cubic RhO2 [Fm-3m] by WC → DOS near EF (about ±0.2 eV) 0.466 states/eV per atom, Fermi-surface average of vF 4.541 10⁵ m/s
HfTaSe4 [C2/m] by r²SCAN+rVV10 → DOS near EF (about ±0.2 eV) 0.329 states/eV per atom
WSnS3Se, nanosheet by r2SCAN meta-GGA → DOS near EF (about ±0.2 eV) 0.211 states/eV per atom
Sn3Se2Te4 [P3m1] by PBE+D3(BJ) → DOS near EF (about ±0.2 eV) 0.534 states/eV per atom